First-principles data

## H-terminated Si(110), band of the Ge-H stretch of GeH bonded to Ge and two Si (2 modes per cell) at the reacting site before the step H* + H* → H2(g) (at two bonded surface atoms (Ge-H and Ge-H)), A<sub>cell</sub> = 1.3 nm²
r²SCAN+rVV10 results
mean bond length ⟨r⟩ of the stretching bonds: 1.540 angstrom
Cartesian harmonic force constant k coupling the two atoms along their bond: 14.9 eV/Å²

## Q³ α-cristobalite SiO<sub>2</sub>(101) surface (4.9 SiOH nm⁻²), band of the O-H stretch of weakly hydrogen-bonded OH bonded to Si (3 modes per cell) at the reacting site before the step O-H* + Hf(OMe)4 → O-Hf(OMe)3* + MeOH, A<sub>cell</sub> = 1.6 nm²
PBEsol results
mean bond length ⟨r⟩ of the stretching bonds: 0.985 angstrom

## amorphous Si3N4 with 4.3 F and 4.3 NH per nm², band of the N-H stretch of NH bonded to two Si (3 modes per cell), A<sub>cell</sub> = 1.2 nm²
r²SCAN+rVV10 results
remark: one small patch, and a learned potential made the glass
mean bond length ⟨r⟩ of the stretching bonds: 1.011 angstrom
Cartesian harmonic force constant k coupling the two atoms along their bond: 42.6 eV/Å²

## fluorinated monoclinic HfO2(-111), with 18.3 F per nm², band of the Hf-F stretch of F bonded to two Hf (mixed with the antisymmetric Hf-F stretch of F bonded to three Hf; skeletal bend at Hf bonded to five F and three O; 6 modes per cell), A<sub>cell</sub> = 1.3 nm²
PBEsol results
mean bond length ⟨r⟩ of the stretching bonds: 2.009 angstrom